First-principles data

According to GGA-PBEsol, Ca3Cd2 in P-3m1 has a volume of 31 Å³/atom.
According to GGA-PBEsol, trigonal HgCd2Mg3Te6 in P3m1 (remark: doubtful) has a mean lattice thermal conductivity at 300 K of 2.332 W/(m K), a lattice thermal conductivity along the c axis at 300 K of 1.381 W/(m K) and a mean lattice thermal conductivity at 300 K with a single isotope of each element of 2.367 W/(m K).
At the PBEsol+D3(BJ) level, trigonal AlGaInAs3 in P3m1 (+3% uniaxial strain along [0001], other dimensions held) shows an energy relative to the unstrained cell of 8.710 meV/atom and a uniaxial stress, positive in tension of 3.900 GPa.
At the r²SCAN level, tetragonal Ag2MgGeSe4 in I-4 shows a volume of 26 Å³/atom.